Simulation summary

Crystal  Symmetry  Case  Method  Result
Cs2 Sn1 Te4  Pnma, #62  -  G₀W₀@r2SCAN (with r2SCAN's spin-orbit coupling added)  minimum vertical band gap from one-shot GW with spin-orbit coupling 1.41 eV; theoretical offset of the smallest direct gap above the band gap in G0W0 with SOC 0.05 eV
O5 Ra2 Y2  Pbam, #55  -  r2SCAN  net spin moment 0.00 μ_B/atom
As1 Rh7  Fm-3m, #225  -  r2SCAN  mass density 11.93 g/cm3; ΔE vs. competing phases 116 meV per atom; atomisation energy per atom 5.20 eV/atom; DOS at E<sub>F</sub> 0.97 per eV per atom
Ca1 Rh1 Sb1  Pnma, #62  -  r2SCAN+rVV10  mean atomic volume 21.4 Å³ per atom
Cr3 Ir7  C2/m, #12  NSP calculation  r2SCAN  theoretical band gap E<sub>g</sub> 0.00 eV
As4 Rb2 Zn5  Cmcm, #63  -  r2SCANh  formation energy -0.47 eV/atom
Co2 Ga1 Mn1  P4/mmm, #123  -  r2SCAN  bulk modulus B<sub>0</sub> 186 GPa
Pt3 S4  R-3m, #166  (0001) slab  RPBE  O adsorption energy (RPBE) 1.35 eV; RPBE adsorption energy of CO -0.01 eV; RPBE adsorption energy of O relative to that of CO 1.36 eV